DFT results

compound; space group; case; functional; result; experiment
Cs1 Rb3 S2; P4̄m2; -; HSE06 hybrid DFT; "lattice constant a 5.577 Å; lattice constant c 7.887 Å; ρ_calc 3.069 g/cm3; mean NN distance 3.405 Å"; -
Ge4 S2 Se3 Sn1; R3m; -; DFT (PBEsol); "lattice constant a 3.907 Å; lattice constant c 49.34 Å; ρ_calc 5.426 g/cm3; mean NN distance 2.661 Å"; -
HfCoNiSi3; R3m; at 2 GPa; r2SCAN meta-GGA; "lattice constant a 3.849 Å; lattice constant c 20.01 Å; ρ_calc 7.380 g/cm3; mean NN distance 2.336 Å; shortest Co nearest-neighbour distance 2.322 Å; longest Co bond length in the first coordination shell 2.542 Å"; -
alpha-ThSi2-type LaGe2; I41/amd; +1.5% uniaxial strain along [001]; r2SCAN meta-GGA; "lattice constant a 4.281 Å; lattice constant c 15.87 Å; ρ_calc 6.492 g/cm3; mean NN distance 2.794 Å; shortest Ge nearest-neighbour distance 2.545 Å; longest Ge bond length in the first coordination shell 2.589 Å"; unstrained LaGe2 (α-ThSi2 type, I41/amd): a = 4.321, c = 14.209 Å, density = 7.059 g/cm³ (pycnometric)